Task: estimate the r2SCAN+rVV10 result for a Pca2_1 HfO₂ (011) slab in vacuum (8 cation layers) (polar axis c, with 1 HF taken up on each face per 37 Å² cell) (remark: not checked against measurements; it may have no barrier to the lower form; only metastable).
Answer: mean bond length in cation plane 7 from the P+ surface 2.121 Å and mean bond length in cation plane 8 from the P+ surface 2.079 Å

Q: What does r2SCAN+rVV10 give for a Pca2_1 ZrO₂ (011) slab in vacuum (10 cation layers) (polar axis c, bare, faces named by its polarization as cut) (remark: not checked against measurements; the film left that phase as it relaxed, and what it became depends on the search)?
A: The mean bond length in cation plane 7 from the P+ surface is 2.134 Å, the mean bond length in cation plane 8 from the P+ surface is 2.124 Å, the mean bond length in cation plane 9 from the P+ surface is 2.145 Å and the mean bond length in cation plane 10 from the P+ surface is 2.117 Å.

Task: estimate the r2SCAN+rVV10 result for a free-standing (101) film of 8 cation layers cut from polar orthorhombic (Pca21) Hf0.5Zr0.5O2 (polar axis c, Hf and Zr in alternate planes, with 1 × (OH⁻ added on the positive face and H⁺ added on the negative face) per 37 Å² cell) (remark: not checked against measurements).
Answer: mean bond length in cation plane 7 from the P+ surface 2.134 Å and mean bond length in cation plane 8 from the P+ surface 2.071 Å

Q: What does r2SCAN+rVV10 give for a (110)-cut slab of B1-MgO (Fm-3m) with 16 cationic layers and vacuum on both sides (bare) (remark: not checked against measurements)?
A: The mean cation–anion bond length in cation layer 7 (numbered from the surface, average of the two faces) is 2.094 Å and the mean cation–anion bond length in cation layer 8 (numbered from the surface, average of the two faces) is 2.094 Å.